Cd₂PdPuO₆ (C2/m) by r2SCAN meta-GGA => E_f -1.68 eV/atom
Fr₃PuF₇ (Cm) by r2SCAN meta-GGA => E_f -3.38 eV/atom
UZrSe4 (C2/m) by r2SCAN+rVV10 => E_f -1.49 eV/atom
Pt₇InSi₂ (I4/mmm) by r2SCAN meta-GGA => E_f -0.66 eV/atom
FrCmO2 (P63/mmc) by r2SCAN meta-GGA => E_f -2.59 eV/atom
Ba₂AuP (Fm-3m) by r2SCAN+rVV10 => E_f -1.06 eV/atom
HoZn₃P₃ (P6₃/mmc) by r2SCAN meta-GGA => E_f -0.75 eV/atom
ordered Ni₃Sn₀.₂Ge₀.₈ (P4/mmm) by r2SCAN meta-GGA => E_f -0.22 eV/atom